Ga4SbAs3 (P-43m, no. 215) was studied in PET-OMat-S (machine-learned potential), where its S-wave velocity of the polycrystalline material equals 2.622 km s⁻¹ and its Debye temperature (elastic) equals 294.4 K. SnGe (F-43m) was studied in PBE, where its S-wave velocity of the polycrystalline material equals 2.343 km s⁻¹ and its Debye temperature (elastic) equals 248.8 K.